{"formula": "Sn5Mg2", "sg": "P4/mbm", "xc": "DFT-PBEsol", "bulk modulus [GPa]": 50}
{"formula": "Ni2CaP4", "sg": "Fddd", "case": "(010) surface plane, thickness t = 4.6 Å", "xc": "HISS", "work function [eV]": 4.19}
{"formula": "Zr2N2O", "sg": "C2/m", "xc": "MACE-MPA-0+D3(BJ) (machine-learned potential)", "formation energy [eV/atom]": -2.14}
{"formula": "Nb2VPd9", "sg": "P4/mmm", "case": "Ti substituting for Nb, 1 in 4", "xc": "DFT-r2SCAN", "net spin moment of the cell [μB]": 5.558, "largest spin moment on one atom [μB]": 2.276}
{"formula": "TiSi2", "sg": "P3212", "case": "Mg substitutional on Ti (Mg_Ti), 1 out of 9", "xc": "DFT-r2SCAN", "substitution energy [eV]": 2.81}
{"formula": "TiHf3S4Se4", "sg": "Cm", "case": "ultrathin sheet, 2 layers thick", "xc": "rVV10", "electron affinity [eV]": 5.56}
{"formula": "hexagonal LaBr3", "case": "(0001) surface plane, thickness t = 6.7 Å", "xc": "DFT-r2SCAN", "electron affinity [eV]": 3.71}
{"formula": "CuAg2AsO4", "sg": "P1", "case": "Cl substitutional on O (Cl_O) (site 3 of 4), 1 out of 16", "xc": "DFT-PBEsol", "net spin moment of the cell [μB]": 1, "largest spin moment on one atom [μB]": 0.399}
{"formula": "NiSrO3", "sg": "P63mc", "case": "(10-10) surface plane, thickness t = 4.6 Å", "xc": "r2SCAN+rVV10", "ionization potential [eV]": 4.18}
{"formula": "NiPt3Co4", "sg": "Immm", "case": "(010) surface plane, thickness t = 5.6 Å", "xc": "PBEsol+DMFT", "largest lasting moment of a d shell in the paramagnet [μB]": 1.712, "largest instantaneous moment of a d shell [μB]": 1.934}
{"formula": "NiAs-type SnCu", "sg": "P63/mmc", "xc": "BEEF-vdW", "density of states within about 0.4 eV of the Fermi level [states/eV per atom]": 0.375}
{"formula": "Hf2TiC2N", "sg": "P3m1", "case": "Se substitutional on C (Se_C) (next to 3 Hf and 3 Ti), 1 out of 8", "xc": "DFT-HSE06", "density of states within about 0.4 eV of the Fermi level [states/eV per atom]": 0.218}
{"formula": "CuAgF3", "sg": "Pnma", "xc": "DFT-PBEsol", "formation energy [eV/atom]": -1.23}
{"formula": "RuMoNbC", "sg": "P-6m2", "xc": "DFT-r2SCAN", "lattice constant a [Å]": 3.025, "lattice constant c [Å]": 13.44, "density [g/cm³]": 9.415, "mean distance to the nearest neighbour [Å]": 2.283, "shortest distance between two atoms [Å]": 2.106}
{"formula": "CuSr2O2ClI", "sg": "I4mm", "case": "(100) surface plane, thickness t = 7.9 Å", "xc": "BEEF-vdW", "work function [eV]": 4.67}
{"formula": "BaBOF3", "sg": "P21/c", "case": "Si substituting for B, 1 in 8", "xc": "DFT-PBEsol", "net spin moment of the cell [μB]": 1, "largest spin moment on one atom [μB]": 0.116}
{"formula": "GaIn4BAs6", "sg": "P1", "case": "Al substitutional on B (Al_B), 1 out of 4", "xc": "DFT-HSE06", "calculated widest gap near the Fermi level [eV]": 0.473, "calculated gap between filled and empty levels [eV]": 0.473}
{"formula": "Al3Cu2Ag3", "sg": "R3m", "case": "(11-20) surface plane, thickness t = 5.7 Å", "xc": "DFT (LDA)", "density of states within about 0.2 eV of the Fermi level [states/eV per atom]": 0.368}
{"formula": "FeTi3", "sg": "Cmcm", "case": "neutral Ti vacancy (V_Ti) (15-fold site), supercell size: 24 atoms, chemical potential limit: Fe-rich", "xc": "DFT-HSE06", "remark": "doubtful: it includes the strain energy of another functional's geometry", "formation energy [eV]": 2.90}
{"formula": "Ga12TeSe5S4", "sg": "P2/m", "xc": "MACE-MPA-0 (machine-learned potential)", "volume [Å³/atom]": 21.6}
{"formula": "Al2InTi3", "sg": "P4/mmm", "xc": "r2SCAN+SOC", "density of states within about 0.4 eV of the Fermi level [states/eV per atom]": 0.767}
{"formula": "Rb3OI", "sg": "P63/mmc", "case": "S substitutional on I (S_I), 1 out of 6", "xc": "DFT-PBEsol", "net spin moment of the cell [μB]": 1, "largest spin moment on one atom [μB]": 0.175}
{"formula": "Mo2WNbC2", "sg": "P21", "xc": "DFT-HSE06", "density of states within about 0.4 eV of the Fermi level [states/eV per atom]": 0.384}
{"formula": "ZrReS4", "case": "sheet", "xc": "DFT-HSE06", "calculated widest gap near the Fermi level [eV]": 0.267, "calculated gap between filled and empty levels [eV]": 0.267}
{"formula": "alpha-RuP4", "sg": "P21/c", "case": "(010) surface plane, thickness t = 7.0 Å", "xc": "DFT-HSE06", "mean distance to the nearest neighbour [Å]": 2.235, "distance between the film's outermost nuclei [Å]": 6.558, "shortest distance between two atoms [Å]": 2.191}
{"formula": "Cu3Ba2O5", "sg": "Cmmm", "xc": "DFT (LDA)", "remark": "doubtful: it includes the strain energy of another functional's geometry", "formation energy [eV/atom]": -1.73}
{"formula": "MoW2Ta2N5", "sg": "P-6m2", "xc": "DFT-r2SCAN", "lattice constant a [Å]": 2.898, "lattice constant c [Å]": 14.40}
{"formula": "pseudobrookite-type Ti2MgO5", "case": "Te substitutional on Mg (Te_Mg), 1 out of 6", "xc": "DFT (LDA)", "remark": "doubtful: the moment doesn't fit the electron count, so bands are partly filled on this k-mesh", "net spin moment of the cell [μB]": 0.538, "largest spin moment on one atom [μB]": 0.071}
{"formula": "ZrHf5N6", "sg": "R32", "case": "neutral Zr vacancy (V_Zr), 48-atom supercell, elemental reference states", "xc": "vdW-DF2", "remark": "doubtful: it includes the strain energy of another functional's geometry", "formation energy [eV]": 2.05}
{"formula": "InNi2U2", "sg": "P4/mbm", "case": "(100) surface plane, thickness t = 11.2 Å", "xc": "DFT (LDA)", "remark": "doubtful", "magnetic moment [μB/atom]": 0.32}
{"formula": "CuScOS", "sg": "R-3m", "case": "(11-20) surface plane, thickness t = 3.6 Å", "xc": "DFT (LDA)", "remark": "doubtful: it includes the strain energy of another functional's geometry", "surface energy [J/m2]": 0.96}
{"formula": "ZrHf4Se10", "sg": "C2/m", "case": "ultrathin sheet, 1-layer", "xc": "rVV10", "formation energy [eV/atom]": -1.19}